Computed values

DFT (PBEsol) gives Sn$_{2}$Ni$_{4}$Sr (110) in I4/mcm, No. 140 (without spin polarization) a WF of 2.5 eV.
DFT (r2SCAN) predicts that TiZr$_{2}$N (105) in Immm, No. 71 has a WF of 3.2 eV.